{"formula": "ordered Sn0.5Ge0.5Se0.25Te0.75", "sg": "Pm, no. 6", "xc": "HSE06@PBE", "calculated direct gap E_g,dir [eV]": 0.664}
{"formula": "LaScAl2O6", "sg": "P-3m1", "case": "+1% biaxial strain in the (10-10) plane", "xc": "PW91", "m_e* [m₀]": 0.42}
{"formula": "TiSiC2", "sg": "P63mc, no. 186", "case": "ε_biax = +2% in the (0001) plane", "xc": "PBE", "energy relative to the unstrained structure [meV/atom]": 9.503, "average in-plane stress (σ_xx + σ_yy)/2 (tensile > 0) [GPa]": 6.282}
{"formula": "PbSrNb2O6", "sg": "P4/mmm", "xc": "PBE", "mean atomic volume [Å³/atom]": 14}
{"formula": "ScY2O4Cl", "sg": "P4/mmm, no. 123", "xc": "SevenNet-0 (machine-learned potential)", "remark": "without LO-TO splitting", "top zone-centre optical mode [1/cm]": 575}
{"formula": "Rb2NiAs2O7", "sg": "P21212, no. 18", "xc": "PBE+U", "a-axis length [Å]": 8.321, "cell length b [Å]": 8.553, "unit cell dimension c [Å]": 6.144}
{"formula": "low cristobalite (silicon(IV) oxide)", "xc": "r²SCAN", "remark": "doubtful: it includes the strain energy of another functional's geometry", "structural energy difference relative to the Cc form [meV/atom]": -0.90}
{"formula": "KInS2", "sg": "R-3m, no. 166", "case": "cell parameters taken from KLuS2", "xc": "PBE", "directionally averaged hole effective mass (harmonic mean) [m₀]": 0.736}
{"formula": "face-centered cubic copper", "case": "under uniaxial strain of +2.4% in the [111] direction, other dimensions fixed", "xc": "EAM (force field)", "energy relative to the unstrained structure [meV/atom]": 4.831, "tension-positive uniaxial stress [GPa]": 5.311}
{"formula": "CoPt3Ni2Si3", "sg": "P3m1", "xc": "PBE", "heat of formation [eV per atom]": -0.3}
{"formula": "Y4As2S3", "sg": "P-6m2, no. 187", "xc": "TPSS", "remark": "doubtful: it includes the strain energy of another functional's geometry", "heat of formation [eV per atom]": -1.7}
{"formula": "Ti3NiSi4", "sg": "Pmc21, no. 26", "xc": "PET-MAD-S 1.6 (machine-learned potential)", "mean atomic volume [Å³/atom]": 14}
{"formula": "ordered Ba0.5Sr0.5CuO2", "sg": "Amm2, no. 38", "case": "ε_[100] = -1.6%, uniaxial", "xc": "PBE", "maximum first-shell bond length around copper [Å]": 2.003, "average Poisson strain [%]": 0.408}
{"formula": "Na3Bi2PS6", "sg": "P-3m1, no. 164", "xc": "PBE", "mean atomic volume [Å³/atom]": 23}
{"formula": "ordered In0.5GaAl0.5S3", "sg": "R3, no. 146", "xc": "PBEsol", "directionally averaged hole effective mass (harmonic mean) [m₀]": 0.602}
{"formula": "ordered In0.5Al0.5N", "sg": "P3m1, no. 156", "xc": "PBE", "calculated band gap [eV]": 1.1, "measured": "In0.5Al0.5N (alloy, wurtzite, P63mc): optical gap = 2.56 eV (film, sputtered on sapphire, degenerate n-type 10^20-10^21 cm-3, Burstein-Moss shifted)"}
{"formula": "Ge2Bi3SbTe8", "case": "sheet, +1.5% biaxial strain in its plane", "xc": "r²SCAN", "remark": "doubtful", "conduction band minimum below the vacuum level [eV]": 4.3}
{"formula": "Ga4Br7", "sg": "R-3m, no. 166", "xc": "r²SCAN", "density [g cm⁻³]": 3.959, "average nearest-neighbor distance [Å]": 2.566, "a-axis length [Å]": 7.361, "unit cell dimension c [Å]": 44.96, "average first-shell bond length around the Ga site [Å]": 2.831}
{"formula": "Au2BiSbSe4", "sg": "Cc, no. 9", "case": "cell parameters taken from Au2BiSbS4", "xc": "r²SCAN+rVV10", "calculated band gap [eV]": 1.0}
{"formula": "ordered Hg0.6Zn0.2Cd0.2Se0.2Te0.8", "sg": "Cm, no. 8", "case": "ε_biax = +1.6% in the (010) plane", "xc": "PBE", "maximum first-shell bond length around selenium [Å]": 2.764, "strain along the (010) plane normal [%]": -1.258}
{"formula": "PtCoOSe", "sg": "R3m", "case": "+2.25% uniaxial strain along [1-100]", "xc": "PW91", "average electron speed at the Fermi level [10⁵ m/s]": 2.843, "energy relative to the unstrained structure [meV/atom]": 2.345, "tension-positive uniaxial stress [GPa]": 2.243}
{"formula": "WMo2Se6", "sg": "P3m1, no. 156", "case": "cell parameters taken from WMo2S6", "xc": "PBE0@PBE", "calculated direct gap E_g,dir [eV]": 2.716}
{"formula": "CrFeCoSi", "sg": "F-43m, no. 216", "case": "at p = 5 GPa", "xc": "MACE-MPA-0 (machine-learned potential)", "mean atomic volume [Å³/atom]": 11}
{"formula": "GdCu5", "sg": "P6/mmm", "xc": "PBEsol", "calculated band gap [eV]": 0.0}
{"formula": "CaZrSi2", "sg": "Amm2, no. 38", "case": "ε_biax = -1% in the (001) plane", "xc": "PET-OMat-S (machine-learned potential)", "mean atomic volume [Å³/atom]": 20}
{"formula": "Ta3CN2", "sg": "C2/m, no. 12", "case": "ε_[100] = +0.5%, uniaxial", "xc": "optB88-vdW", "density of states within about 0.4 eV of the Fermi energy [states/eV per atom]": 0.360}
{"formula": "ordered WS0.75Se1.25", "sg": "P3m1, no. 156", "case": "ε_biax = -1% in the (0001) plane", "xc": "GFN1-xTB (tight binding)", "mean atomic volume [Å³/atom]": 18}
{"formula": "IrNiGeSi", "sg": "Pmc21, no. 26", "case": "ε_[001] = +3.6%, uniaxial", "xc": "PBEsol", "density of states within about 0.2 eV of the Fermi energy [states/eV per atom]": 0.383, "tension-positive uniaxial stress [GPa]": 5.715}
{"formula": "NaBiV2O6", "sg": "P1, no. 1", "xc": "r²SCAN", "largest single-site spin moment (m_max) [Bohr magnetons]": 0.920}
{"formula": "BiSb3Se4Te2", "case": "isolated sheet, under an in-plane biaxial strain of +0.8%", "xc": "PBE", "calculated band gap [eV]": 0.8}
{"formula": "ordered LiTa0.5Nb0.5S3", "sg": "R3, no. 146", "xc": "MACE-MPA-0 (machine-learned potential)", "c11 [GPa]": 53.93, "c12 [GPa]": 39.01, "c13 [GPa]": 25.06, "c33 [GPa]": 86.19, "c44 [GPa]": -23.49}
{"formula": "MgAg2SnSe4", "sg": "C2/m, no. 12", "xc": "PBEsol", "density of states within about 0.2 eV of the Fermi energy [states/eV per atom]": 0.352}